Calculated properties

## Al2PAs (R3m)
GGA-PBEsol results
mean electron effective mass: 0.31 m_e